First-principles data

Task: estimate the r²SCAN-L result for CHfSbZr in P-6m2.
Answer: formation enthalpy -0.84 eV/atom

Task: estimate the HSEsol result for TiPd4 in I4/m (on the lattice of TiCu4).
Answer: electronic DOS in a window of about ±0.2 eV centered on the Fermi energy 0.611 states/eV per atom

Q: What does DFT (r2SCAN) give for AlAuZr in F-43m (remark: doubtful: two programs disagree under PBEsol)?
A: The volume per atom is 20.7 Å³ per atom.

Task: estimate the DFT (PBEsol) result for Al3MnRh2 in P4/mmm.
Answer: elastic stiffness coefficient c13 132.6 GPa, elastic stiffness coefficient c33 241.9 GPa, elastic stiffness coefficient c44 128.3 GPa, largest local magnetic moment (spin contribution) 1.733 μ_B, Poisson's ratio νH in the Hill approximation 0.268 and longitudinal wave velocity of the polycrystalline aggregate 6.613 km/s